Within RPBE//r2SCAN+rVV10, the reaction O-Zr(NEtMe)3* + O3 → O-Zr(NEtMe)2(NMeCHMe-OOOH)* (oxidant's insertion; following O-H* + Zr(NEtMe)4 → O-Zr(NEtMe)3* + HNEtMe; the grafted Zr is bonded to one O and one OH of the surface) on silanol-terminated SiO2(101) in the α-cristobalite structure, αOH = 4.9 OH/nm² (single silanols only) (1.63 nm² cell) (remark: not checked against measurements; an electron probably moves on adsorption; its electronic state is in doubt; the surface has already gained unpaired spins) is found to have an adsorption energy before reaction (negative if bound) of -0.67 eV.